Crystal	Case	Theory	Remark	Oxygen-17 quadrupolar coupling C_Q [MHz]	EFG asymmetry parameter η
amorphous InGaZnO4 of low density (5.53 g/cm³)	O atom (bonded to 1 In, 1 Ga and 1 Zn at 1.83 to 2.12 Å), defect-free, quenched sample 8	r²SCAN	such values missed their lab check; a learned potential made the glass	5.68	0.27